[r2SCAN on HSE06 geometries] cassiterite (SnO₂), In_Sn, charge 0, spin 1/2, about Cs symmetry, nucleus: Sn with 6 O at 2.04 to 2.08 Å, 4.89 Å from the atom with the most spin, mean of 2 alike (remark: the isotropic part lacks core polarization): isotropic ¹¹⁹Sn hyperfine coupling a = 24.7 MHz, axial ¹¹⁹Sn hyperfine coupling b (A∥ = a + 2b) = -0.30 MHz